With r2SCAN+rVV10, we obtain for TmI3 (thulium(III) iodide) (Cmcm) (remark: 4f moments left out) a magnetic moment of 0.00 μB/atom.

Calculations on Ba5Pt2In (I4/mcm) with r²SCAN yield a magnetic moment of 0.03 μB/atom.

Calculations on InAlP2 (I-42d) with HSE06+D3 yield a magnetic moment of 0.00 μB/atom.

With r²SCAN, we obtain for Ta3Hg2C2 (P-3m1) a magnetic moment of 0.00 μB/atom.

With r2SCAN+rVV10, we obtain for Tb2Ge2O7 (P1) (remark: 4f moments left out) a magnetic moment of 0.00 μB/atom.

Calculations on TlPt2S3 (P-3m1) with r2SCAN+rVV10 yield a magnetic moment of 0.00 μB/atom.

Calculations on CaCu2O4 (P4/mnc) with r²SCAN yield a magnetic moment of 0.00 μB/atom.

With r2SCAN+rVV10, we obtain for KAgCuNbSe4 (Ama2) a magnetic moment of 0.00 μB/atom.

With GGA-PBEsol, we obtain for Re9Al8Si10 (I4mm) a magnetic moment of 0.00 μB/atom.

Calculations on YbRh2Ge2 (P4/nmm) with GGA-PBEsol yield a magnetic moment of 0.00 μB/atom.

Calculations on Ti2CdN (R-3m) with r²SCAN (remark: the magnetic order is undecided) yield a magnetic moment of 0.07 μB/atom.

Calculations on BaCu2O4 (Cmmm) with r2SCAN+rVV10 yield a magnetic moment of 0.00 μB/atom.

With r²SCAN, we obtain for Bi4MgO9 (P2/c) a magnetic moment of 0.00 μB/atom.

Calculations on Ba2ScSbO3 (P4/nmm) with r2SCAN+rVV10 yield a magnetic moment of 0.00 μB/atom.

Calculations on omeiite (OsAs2) (Pnnm) with r2SCAN+rVV10 yield a magnetic moment of 0.00 μB/atom.

Calculations on zinc aluminate spinel (Fd-3m) with HSE yield a magnetic moment of 0.00 μB/atom.